DFT results

compound  symmetry  theory  remark  result
Mg6SnSiNF  F-43m  PBEsol  -  polycrystalline longitudinal sound velocity 6.039 km s⁻¹; S-wave velocity of the polycrystalline material 3.477 km s⁻¹; Debye temperature Θ_D from the average sound velocity 452.0 K
MnIrZn4  Immm  MACE-MPA-0 (machine-learned potential)  not the ground state  cell volume per atom 14.0 A^3/atom